Calculated properties

According to r2SCAN, an In atom (bonded to 5 O; 3.22 Å from the defect) at an O vacancy (charge +2; the missing O was bonded to 4 In; nearest metals In at 2.3 Å, In at 2.5 Å, In at 2.6 Å, In at 2.9 Å and In at 3.2 Å) in a-InGaZnO (In:Ga:Zn = 3:2:1) (remark: not checked against measurements; a learned potential made the glass; without the cell's charged background, about 0.2 eV higher per unit of positive charge; with the core hole its sign may differ) has an initial-state In 1s core-level binding energy shift relative to the In average in the defect-free film of -0.06 eV and an initial-state In 1s core-level binding energy shift relative to the same atom in the defect-free structure of 0.07 eV.
According to r2SCAN, an In atom (bonded to 6 O; 3.50 Å from the defect) at an O vacancy with one H 2.2 Å away (charge -1; as H on metal; the missing O was bonded to 4 In; the metals nearest to the vacant site are In at 1.8 Å, In at 2.0 Å, In at 2.4 Å, In at 2.6 Å and In at 3.7 Å) in amorphous In-Ga-Zn oxide (In:Ga:Zn = 3:1:1) (remark: not checked against measurements; a learned potential made the glass; it may ionize in a larger cell; metals trap two of the electrons, and in HSE06 such forms are almost never as stable as charge +1; without the cell's charged background, about 0.2 eV higher per unit of positive charge; with the core hole its sign may differ) has an initial-state In 1s core-level binding energy shift relative to the In average in the defect-free film of -0.19 eV and an initial-state In 1s core-level binding energy shift relative to the same atom in the defect-free structure of 0.00 eV.
According to r2SCAN, an In atom (bonded to 6 O; to 5 O without the defect; 2.75 Å from the defect) at interstitial H (charge -1; as a hydroxyl; nearest metals Zn at 2.4 Å, Zn at 2.7 Å, Zn at 2.7 Å, In at 2.8 Å and In at 2.9 Å) in amorphous In-Zn mixed oxide with a molar In-to-Zn ratio of 1:3 (remark: not checked against measurements; a learned potential made the glass; it may ionize in a larger cell; metals trap two of the electrons, and in HSE06 such forms are almost never as stable as charge +1; includes a lasting rearrangement of the glass; without the cell's charged background, about 0.2 eV higher per unit of positive charge; with the core hole its sign may differ) has an initial-state In 1s core-level binding energy shift relative to the In average in the defect-free film of -0.19 eV and an initial-state In 1s core-level binding energy shift relative to the same atom in the defect-free structure of -0.28 eV.
According to r2SCAN, an In atom (bonded to 5 O; to 4 O without the defect; 3.33 Å from the defect) at an O vacancy (charge +2; the missing O was bonded to 4 In; nearest metals In at 2.0 Å, In at 2.3 Å, In at 2.5 Å, In at 2.6 Å and In at 3.1 Å) in a-InGaZnO (In:Ga:Zn = 4:1:1) (remark: not checked against measurements; a learned potential made the glass; includes a lasting rearrangement of the glass; without the cell's charged background, about 0.2 eV higher per unit of positive charge; with the core hole its sign may differ) has an initial-state In 1s core-level binding energy shift relative to the In average in the defect-free film of -0.23 eV and an initial-state In 1s core-level binding energy shift relative to the same atom in the defect-free structure of 0.04 eV.
At the r2SCAN level, an In atom (with a share of the trapped electrons; neighbours O at 2.19, 2.22, 2.23 and 2.27 Å; H at 2.06 Å; nearest metal In at 2.79 Å; 1.83 Å from the defect) at an O vacancy holding one H (charge -1; as H on metal; the missing O was bonded to 3 In and 1 Zn; nearest metals In at 1.8 Å, In at 2.1 Å, Zn at 2.2 Å, In at 2.3 Å and Ga at 3.2 Å) in a-InGaZnO (In:Ga:Zn = 2:1:1) (remark: not checked against measurements; a learned potential made the glass; it may ionize in a larger cell; metals trap two of the electrons, and in HSE06 such forms are almost never as stable as charge +1; without the cell's charged background, about 0.2 eV higher per unit of positive charge; with the core hole its sign may differ) shows an initial-state In 1s core-level binding energy shift relative to the In average in the defect-free film of -0.07 eV and an initial-state In 1s core-level binding energy shift relative to the same atom in the defect-free structure of 0.56 eV.
According to r2SCAN, an In atom (bonded to 6 O; 3.00 Å from the defect) at an O vacancy holding two H (charge +2; as one H on metal and a hydroxyl; the missing O was bonded to 4 In; nearest metals In at 1.9 Å, In at 2.0 Å, In at 2.4 Å, In at 2.6 Å and In at 3.3 Å) in amorphous In-Zn mixed oxide with a molar In-to-Zn ratio of 2:1 (remark: not checked against measurements; a learned potential made the glass; includes a lasting rearrangement of the glass; without the cell's charged background, about 0.2 eV higher per unit of positive charge; with the core hole its sign may differ) has an initial-state In 1s core-level binding energy shift relative to the In average in the defect-free film of 0.25 eV and an initial-state In 1s core-level binding energy shift relative to the same atom in the defect-free structure of 0.03 eV.
At the r2SCAN level, an In atom (bonded to 6 O; to 5 O without the defect; 2.68 Å from the defect) (the lower in shift of 2 such) at interstitial H (charge -1; as a hydroxyl; nearest metals Zn at 2.6 Å, Zn at 2.6 Å, In at 2.7 Å, In at 2.7 Å and Zn at 3.0 Å) in amorphous In-Zn mixed oxide with a molar In-to-Zn ratio of 1:1 (remark: not checked against measurements; a learned potential made the glass; it may ionize in a larger cell; metals trap two of the electrons, and in HSE06 such forms are almost never as stable as charge +1; includes a lasting rearrangement of the glass; without the cell's charged background, about 0.2 eV higher per unit of positive charge; with the core hole its sign may differ) shows an initial-state In 1s core-level binding energy shift relative to the In average in the defect-free film of -0.14 eV and an initial-state In 1s core-level binding energy shift relative to the same atom in the defect-free structure of -0.43 eV.
According to r2SCAN, an In atom (neighbours O at 2.10, 2.10, 2.12, 2.24 and 2.26 Å; nearest metal Ga at 3.18 Å; 2.59 Å from the defect) at interstitial H (charge +1; as a hydroxyl; nearest metals In at 2.6 Å, In at 2.6 Å, In at 2.8 Å, Ga at 2.8 Å and Ga at 3.0 Å) in amorphous In-Ga oxide (In:Ga = 2:1) (remark: not checked against measurements; a learned potential made the glass; without the cell's charged background, about 0.2 eV higher per unit of positive charge; with the core hole its sign may differ) has an initial-state In 1s core-level binding energy shift relative to the In average in the defect-free film of 0.51 eV and an initial-state In 1s core-level binding energy shift relative to the same atom in the defect-free structure of 0.44 eV.
At the r2SCAN level, an In atom (bonded to 5 O; 3.69 Å from the defect) at interstitial H (charge -1; as H on metal; nearest metals Ga at 1.7 Å, Zn at 2.2 Å, In at 2.2 Å, Zn at 2.8 Å and In at 3.1 Å) in amorphous In-Ga-Zn oxide (In:Ga:Zn = 1:1:2) (remark: not checked against measurements; a learned potential made the glass; usually not the lowest form at this charge; without the cell's charged background, about 0.2 eV higher per unit of positive charge; with the core hole its sign may differ) shows an initial-state In 1s core-level binding energy shift relative to the In average in the defect-free film of 0.17 eV and an initial-state In 1s core-level binding energy shift relative to the same atom in the defect-free structure of -0.10 eV.
At the r2SCAN level, an In atom (bonded to 5 O; 3.57 Å from the defect) at an O vacancy holding one H (charge -1; as H on metal; the missing O was bonded to 3 In and 1 Zn; nearest metals In at 2.1 Å, Zn at 2.3 Å, In at 2.4 Å, In at 2.4 Å and In at 3.1 Å) in a-InGaZnO (In:Ga:Zn = 1:3:6) (remark: not checked against measurements; a learned potential made the glass; it may ionize in a larger cell; metals trap two of the electrons, and in HSE06 such forms are almost never as stable as charge +1; without the cell's charged background, about 0.2 eV higher per unit of positive charge; with the core hole its sign may differ) shows an initial-state In 1s core-level binding energy shift relative to the In average in the defect-free film of -0.23 eV and an initial-state In 1s core-level binding energy shift relative to the same atom in the defect-free structure of -0.12 eV.
According to r2SCAN, an In atom (bonded to 5 O; to 6 O without the defect; 3.01 Å from the defect) at interstitial H (charge -1; as a hydroxyl; nearest metals In at 2.5 Å, In at 2.6 Å, In at 2.7 Å, In at 2.7 Å and In at 3.0 Å) in amorphous In-Ga-Zn oxide (In:Ga:Zn = 10:1:1) (remark: not checked against measurements; a learned potential made the glass; it may ionize in a larger cell; metals trap two of the electrons, and in HSE06 such forms are almost never as stable as charge +1; includes a lasting rearrangement of the glass; without the cell's charged background, about 0.2 eV higher per unit of positive charge; with the core hole its sign may differ) has an initial-state In 1s core-level binding energy shift relative to the In average in the defect-free film of 0.17 eV and an initial-state In 1s core-level binding energy shift relative to the same atom in the defect-free structure of 0.14 eV.
At the r2SCAN level, an In atom (bonded to 5 O; 3.12 Å from the defect) at interstitial H (charge -1; as a hydroxyl; nearest metals Zn at 2.5 Å, Zn at 2.5 Å, In at 2.7 Å, In at 2.9 Å and Zn at 3.0 Å) in amorphous In-Zn mixed oxide with a molar In-to-Zn ratio of 1:2 (remark: not checked against measurements; a learned potential made the glass; it may ionize in a larger cell; metals trap two of the electrons, and in HSE06 such forms are almost never as stable as charge +1; includes a lasting rearrangement of the glass; without the cell's charged background, about 0.2 eV higher per unit of positive charge; with the core hole its sign may differ) shows an initial-state In 1s core-level binding energy shift relative to the In average in the defect-free film of -0.10 eV and an initial-state In 1s core-level binding energy shift relative to the same atom in the defect-free structure of -0.12 eV.
According to r2SCAN, an In atom (bonded to 5 O; 3.79 Å from the defect) at an O vacancy (charge 0; the missing O was bonded to 3 In; nearest metals In at 1.7 Å, In at 1.8 Å, In at 2.1 Å, In at 3.5 Å and In at 3.8 Å) in amorphous In-Zn mixed oxide with a molar In-to-Zn ratio of 5:1 (remark: not checked against measurements; a learned potential made the glass; it may ionize in a larger cell; with the core hole its sign may differ) has an initial-state In 1s core-level binding energy shift relative to the In average in the defect-free film of -0.29 eV and an initial-state In 1s core-level binding energy shift relative to the same atom in the defect-free structure of 0.06 eV.
According to r2SCAN, an In atom (bonded to 6 O; 3.94 Å from the defect) at interstitial H (charge -1; as a hydroxyl; nearest metals In at 2.3 Å, In at 2.4 Å, In at 2.7 Å, In at 2.9 Å and In at 2.9 Å) in amorphous In-Ga mixed oxide with a molar In-to-Ga ratio of 3:1 (remark: not checked against measurements; a learned potential made the glass; metals trap two of the electrons, and in HSE06 such forms are almost never as stable as charge +1; without the cell's charged background, about 0.2 eV higher per unit of positive charge; with the core hole its sign may differ) has an initial-state In 1s core-level binding energy shift relative to the In average in the defect-free film of -0.68 eV and an initial-state In 1s core-level binding energy shift relative to the same atom in the defect-free structure of 0.11 eV.
According to r2SCAN, an In atom (with a share of the trapped electrons; neighbours O at 2.13, 2.26, 2.32, 2.33 and 2.60 Å; nearest metal In at 2.93 Å; 2.01 Å from the defect) at an O vacancy with one H 4.2 Å away (charge -1; as H on metal; the missing O was bonded to 2 In, 1 Ga and 1 Zn; the metals nearest to the vacant site are In at 1.6 Å, In at 2.0 Å, Zn at 2.2 Å, Ga at 3.3 Å and Ga at 3.4 Å) in amorphous InGaZnO4 (remark: not checked against measurements; a learned potential made the glass; metals trap two of the electrons, and in HSE06 such forms are almost never as stable as charge +1; without the cell's charged background, about 0.2 eV higher per unit of positive charge; with the core hole its sign may differ) has an initial-state In 1s core-level binding energy shift relative to the In average in the defect-free film of 0.03 eV and an initial-state In 1s core-level binding energy shift relative to the same atom in the defect-free structure of 0.12 eV.
At the r2SCAN level, an In atom (bonded to 5 O; 3.55 Å from the defect) at an O vacancy holding one H (charge -1; as H on metal; the missing O was bonded to 1 In and 3 Zn; nearest metals Zn at 2.0 Å, Zn at 2.2 Å, In at 2.2 Å, Zn at 2.4 Å and Zn at 3.2 Å) in a-InGaZnO (In:Ga:Zn = 2:1:3) (remark: not checked against measurements; a learned potential made the glass; it may ionize in a larger cell; metals trap two of the electrons, and in HSE06 such forms are almost never as stable as charge +1; without the cell's charged background, about 0.2 eV higher per unit of positive charge; with the core hole its sign may differ) shows an initial-state In 1s core-level binding energy shift relative to the In average in the defect-free film of 0.38 eV and an initial-state In 1s core-level binding energy shift relative to the same atom in the defect-free structure of 0.16 eV.
At the r2SCAN level, an In atom (with a share of the trapped electrons; neighbours O at 2.15, 2.20, 2.21 and 2.29 Å; nearest metal In at 2.78 Å; 3.07 Å from the defect) at interstitial H (charge -1; as a hydroxyl; nearest metals In at 2.5 Å, In at 2.6 Å, In at 2.7 Å, In at 2.9 Å and In at 3.0 Å) in amorphous In2O3 (remark: not checked against measurements; a learned potential made the glass; it may ionize in a larger cell; metals trap two of the electrons, and in HSE06 such forms are almost never as stable as charge +1; without the cell's charged background, about 0.2 eV higher per unit of positive charge; with the core hole its sign may differ) shows an initial-state In 1s core-level binding energy shift relative to the In average in the defect-free film of 0.34 eV and an initial-state In 1s core-level binding energy shift relative to the same atom in the defect-free structure of 0.10 eV.
According to r2SCAN, an In atom (bonded to 6 O; 3.75 Å from the defect) at an O vacancy holding one H (charge -1; as H on metal; the missing O was bonded to 1 In and 3 Zn; nearest metals Zn at 1.7 Å, Zn at 1.9 Å, In at 2.1 Å, Zn at 2.6 Å and Zn at 2.9 Å) in amorphous In-Zn oxide (In:Zn = 1:5) (remark: not checked against measurements; a learned potential made the glass; it may ionize in a larger cell; metals trap two of the electrons, and in HSE06 such forms are almost never as stable as charge +1; without the cell's charged background, about 0.2 eV higher per unit of positive charge; with the core hole its sign may differ) has an initial-state In 1s core-level binding energy shift relative to the In average in the defect-free film of 0.09 eV and an initial-state In 1s core-level binding energy shift relative to the same atom in the defect-free structure of 0.09 eV.
At the r2SCAN level, an In atom (bonded to 5 O; to 6 O without the defect; 2.90 Å from the defect) at interstitial H (charge -1; as a hydroxyl; nearest metals Ga at 2.5 Å, In at 2.6 Å, Ga at 2.8 Å, In at 2.9 Å and Ga at 2.9 Å) in amorphous In-Ga oxide (In:Ga = 1:2) (remark: not checked against measurements; a learned potential made the glass; metals trap two of the electrons, and in HSE06 such forms are almost never as stable as charge +1; includes a lasting rearrangement of the glass; without the cell's charged background, about 0.2 eV higher per unit of positive charge; with the core hole its sign may differ) shows an initial-state In 1s core-level binding energy shift relative to the In average in the defect-free film of -0.06 eV and an initial-state In 1s core-level binding energy shift relative to the same atom in the defect-free structure of 0.47 eV.
At the r2SCAN level, an In atom (bonded to 4 O and 1 H; to 5 O without the defect; 2.10 Å from the defect) at an O vacancy holding one H (charge +1; as H on metal; the missing O was bonded to 3 In and 1 Ga; nearest metals In at 2.0 Å, In at 2.1 Å, Ga at 2.4 Å, In at 2.6 Å and In at 3.8 Å) in amorphous In-Ga oxide (In:Ga = 1:1) (remark: not checked against measurements; a learned potential made the glass; without the cell's charged background, about 0.2 eV higher per unit of positive charge; with the core hole its sign may differ) shows an initial-state In 1s core-level binding energy shift relative to the In average in the defect-free film of 0.53 eV and an initial-state In 1s core-level binding energy shift relative to the same atom in the defect-free structure of 0.44 eV.
According to r2SCAN, an In atom (bonded to 5 O; to 6 O without the defect; 3.91 Å from the defect) at interstitial H (charge -1; as a hydroxyl; nearest metals Zn at 2.3 Å, Zn at 2.4 Å, Zn at 2.5 Å, In at 2.5 Å and Zn at 2.8 Å) in a-InGaZnO (In:Ga:Zn = 5:1:6) (remark: not checked against measurements; a learned potential made the glass; it may ionize in a larger cell; metals trap two of the electrons, and in HSE06 such forms are almost never as stable as charge +1; without the cell's charged background, about 0.2 eV higher per unit of positive charge; with the core hole its sign may differ) has an initial-state In 1s core-level binding energy shift relative to the In average in the defect-free film of 0.51 eV and an initial-state In 1s core-level binding energy shift relative to the same atom in the defect-free structure of 0.48 eV.
At the r2SCAN level, an In atom (bonded to 6 O and 1 H; to 5 O without the defect; 2.30 Å from the defect) at interstitial H (charge -1; as H on metal; nearest metals Ga at 1.5 Å, In at 2.3 Å, Ga at 2.3 Å, Ga at 3.5 Å and Ga at 3.5 Å) in amorphous In-Ga mixed oxide with a molar In-to-Ga ratio of 1:5 (remark: not checked against measurements; a learned potential made the glass; usually not the lowest form at this charge; includes a lasting rearrangement of the glass; without the cell's charged background, about 0.2 eV higher per unit of positive charge; with the core hole its sign may differ) shows an initial-state In 1s core-level binding energy shift relative to the In average in the defect-free film of 0.05 eV and an initial-state In 1s core-level binding energy shift relative to the same atom in the defect-free structure of -0.14 eV.
According to r2SCAN, an In atom (bonded to 5 O; to 6 O without the defect; 2.16 Å from the defect) at an O vacancy with one H 3.5 Å away (charge -1; as H on metal; the missing O was bonded to 3 In and 1 Zn; the metals nearest to the vacant site are In at 1.9 Å, In at 2.2 Å, In at 2.2 Å, In at 2.4 Å and Zn at 2.9 Å) in amorphous In-Ga-Zn oxide (In:Ga:Zn = 4:2:3) (remark: not checked against measurements; a learned potential made the glass; it may ionize in a larger cell; metals trap two of the electrons, and in HSE06 such forms are almost never as stable as charge +1; without the cell's charged background, about 0.2 eV higher per unit of positive charge; with the core hole its sign may differ) has an initial-state In 1s core-level binding energy shift relative to the In average in the defect-free film of 0.33 eV and an initial-state In 1s core-level binding energy shift relative to the same atom in the defect-free structure of 0.64 eV.